First-principles data

* AgLaMn2O6 (space group Imma): GGA-PBE ΔH_f -1.74 eV per atom
* ReO3 (space group Fd-3m): GGA-PBE ΔH_f -1.50 eV per atom [expt.: ReO3 (Pm-3m): formation enthalpy -605 kJ/mol (298 K)]